## polar orthorhombic (Pca21) HfO2 with Al on 6.25% of the cation sites and compensating vacancies on 1.56% of the O sites, (001) film at -3% biaxial strain, one quasi-random Hf30Al2O63 cell, uniform polarization reversal with the polar and spacer layers swapping roles
r2SCAN+rVV10 results
transition-state cell volume normalised by the number of cation sites: 31.48 Å^3
calculated electronic band gap (at the transition state): 4.39 eV

## cubic rocksalt (B1) Al₀.₇₅Sc₀.₂₅N doped with germanium on 6.25% of the cation sites, charge-balanced by vacancies on 2.08% of the cation sites, fully relaxed, single Al₃₂Sc₁₂Ge₃N₄₈ SQS
r2SCAN+rVV10 results
unit-cell volume per cation site: 18.24 Å^3

## HfO₂:Ti (Pca2₁, Ti on 12.5% of cation sites), zero stress, single Hf₂₈Ti₄O₆₄ SQS cell, homogeneous polarization switching with polar and spacer layers interchanged
r2SCAN+rVV10 results
transition-state cell volume normalised by the number of cation sites: 34.41 Å^3
calculated electronic band gap (at the transition state): 3.74 eV

## Ta,N-codoped polar orthorhombic HfO₂ (Pca2₁) with Ta on 6.25% of cation sites and N on 3.12% of anion sites, zero pressure, single Hf₃₀Ta₂O₆₂N₂ SQS realization, uniform (no nucleation or domain walls) switching via Pbcm with through-plane O displacement past the cations
r2SCAN+rVV10 results
transition-state cell volume normalised by the number of cation sites: 32.32 Å^3
calculated electronic band gap (at the transition state): 4.02 eV

## Cr-doped tetragonal (P42/nmc) ZrO₂ with Cr on 6.25% of cation sites and compensating vacancies on 1.56% of O sites, fully relaxed, single Zr₃₀Cr₂O₆₃ SQS
r2SCAN+rVV10 results
unit-cell volume per cation site: 33.50 Å^3
N↑ − N↓ spin moment per cell, starting from parallel spins: 6 μB

## polar orthorhombic (Pca21) Hf0.5Zr0.5O2 with Sc on 6.25% of the cation sites and compensating vacancies on 1.56% of the O sites, (001) film at +2% biaxial strain, one quasi-random Hf15Zr15Sc2O63 cell, uniform polarization reversal with the polar and spacer layers swapping roles
r2SCAN+rVV10 results
transition-state cell volume normalised by the number of cation sites: 34.64 Å^3
calculated electronic band gap (at the transition state): 3.99 eV

## (Si, Sn)-codoped t-ZrO₂ (P42/nmc) with dopants on 6.25% and 6.25% of cation sites, respectively, fully relaxed, single Zr₂₈Si₂Sn₂O₆₄ SQS
r2SCAN+rVV10 results
remark: the tetragonal cell is distorted, and is tetragonal only on average
unit-cell volume per cation site: 33.61 Å^3

## ZrO₂:Ge (Pca2₁, Ge on 3.12% of cation sites), stress-free, single Zr₃₁GeO₆₄ special quasirandom structure, lowest-barrier path found without constraints for polarization reversal in 32 formula units
r2SCAN+rVV10 results
transition-state cell volume normalised by the number of cation sites: 33.97 Å^3
calculated electronic band gap (at the transition state): 4.57 eV

## AlN (wurtzite), Zn content 12.5% and Si content 12.5% of cation sites, fully relaxed, single Al₃₆Zn₆Si₆N₄₈ SQS
r2SCAN+rVV10 results
unit-cell volume per cation site: 20.78 Å^3
c/a axial ratio: 1.611
mean internal coordinate u: 0.3801

## antipolar Pbca-ZrO₂ with 6.25% of the host cations replaced by titanium, fully relaxed, single Zr₃₀Ti₂O₆₄ SQS
r2SCAN+rVV10 results
unit-cell volume per cation site: 33.28 Å^3

## HfO₂:C (Pca2₁, C on 3.12% of cation sites), zero pressure, single Hf₃₁CO₆₄ SQS realization, uniform (no nucleation or domain walls) switching via Pbcm with through-plane O displacement past the cations
r2SCAN+rVV10 results
transition-state cell volume normalised by the number of cation sites: 32.62 Å^3
calculated electronic band gap (at the transition state): 3.75 eV

## tetragonal P42/nmc Hf₀.₅Zr₀.₅O₂ co-doped with Al on 12.5% of cation sites and F on 6.25% of anion sites, fully relaxed, single Hf₁₄Zr₁₄Al₄O₆₀F₄ SQS
r2SCAN+rVV10 results
remark: the tetragonal cell is distorted, and is tetragonal only on average
unit-cell volume per cation site: 33.05 Å^3